compound & symmetry & system & method & remark & smallest eigenvalue of the on-site force-constant matrix of Co [eV/Å²] & intermediate principal value of the onsite force-constant tensor Φ$_{ii}$ of the cobalt atom [eV/Å²] & maximum principal value of the onsite force-constant tensor Φ$_{ii}$ of the cobalt atom [eV/Å²] \\
\hline
4H-silicon carbide & P6$_{3}$mc & Co$_{\mathrm{C}}$, 4H, C k site, -1 charge state, off-center Co, resembling a vacancy–interstitial pair & DFT (PBEsol) & from a small supercell, whose images affect the defect strongly & 18.3 & 22.0 & 23.8 \\